Formula; System; Method; Remark; Result
loss of one H atom from adsorbed CH2OH to the Mo(111) surface, leaving HCHO* and H*; -; rev-vdW-DF2; -; "O-H distance in the transition state (breaking bond) 1.34 Å; magnitude of the transition state's imaginary frequency (rigid slab) 1334 cm-1; net Bader charge on the adsorbate in the transition state -0.88 e; zero-point correction to the forward barrier -0.20 eV"
bare W(110); "surface W atom (bonded to H and 10 W, and to C of the adsorbate; level with the adsorbate-free surface's top heavy atom) beside intact adsorbed MeCHO, coverage 0.88 per nm²"; r2SCAN on r2SCAN+rVV10 geometries; -; "Bader charge of W (ground state) 0.14 e; Bader charge of W (with the core hole, counting its charge) -0.43 e"
removal of one neutral bromine atom from NClBr⁺ in vacuum to leave NCl⁺; -; ωB97M-V//ωB97X-D3(BJ); not checked against measurements; dissociation energy at 0 K 2.38 eV
hydroxylated monoclinic ZrO2(-111), with 2.3 terminal OH, 2.3 bridging OH and 2.3 H2O per nm²; etch step *Zr + *OH + HBr(g) → *Zr-Br + H2O(g) (HBr turning OH into H2O), 1.33 nm² cell; RPBE//r2SCAN+rVV10; not checked against measurements; "reaction energy (from the separated reactants to the separated products) -0.54 eV; reaction energy (from the separated reactants to the adsorbed products, before desorption) -0.94 eV; desorption energy of the gaseous product 0.40 eV"
the aqueous cleavage of the Ga-Sb bond of Ga(OH)2(H2O)-SbH2 (a cluster model of GaSb) by H3PO4; 3 further explicit waters, etchant at 1 mol/L, a path on which the metal first binds the new group; PBE0-D3(BJ)/SMD//B3LYP-D4; "this method missed its lab check; includes the metal's uptake of water; the metal may hold too few waters"; Gibbs energy of the product complex relative to the separated reactants (25 °C) -15.0 kJ/mol
m-hafnium oxide; substitutional S impurity at the O site, 3-coordinate O site, mean O–Hf bond length 2.08 Å, spin-only moments 0 μB (charge +8) and 1 μB (charge +7); HSE06 hybrid DFT; "it has rearranged away from the named sites; the same atoms are lower as another defect; one charge is never the lowest (negative U); an unsure charge correction; the carrier changes its orbital on the way; one vibration describes it poorly; such barriers missed their lab check, and real ones can be far lower"; Marcus capture barrier (electron capture at charge +8) 0.21 eV
β-silicon nitride; substitutional P impurity at the N site, 6h Wyckoff site, 3 Si neighbours, mean distance 1.74 Å; HSE06 hybrid DFT; this charge state isn't settled; "distance from the P atom to its nearest neighbour, Si (charge +1) 2.11 Å; displacement of the P atom from the lattice site (charge +1) 0.22 Å; distance from the P atom to its nearest neighbour, Si (charge 0) 2.09 Å; displacement of the P atom from the lattice site (charge 0) 0.77 Å; distance from the P atom to its nearest neighbour, Si (charge -2) 2.12 Å; displacement of the P atom from the lattice site (charge -2) 0.78 Å"
gas-phase reaction IrBr4 → IrBr3 + Br; -; a collision-limit estimate on ωB97M-V//PBE0-D3(BJ); "not checked against measurements; unsure, as CCSD(T) disagrees; a ground state's spin is unsure"; "log10 of an upper bound on the high-pressure rate constant in s⁻¹ (200 °C) -1.2; log10 of an upper bound on the high-pressure rate constant in s⁻¹ (300 °C) 1.9; log10 of an upper bound on the high-pressure rate constant in s⁻¹ (400 °C) 4.1"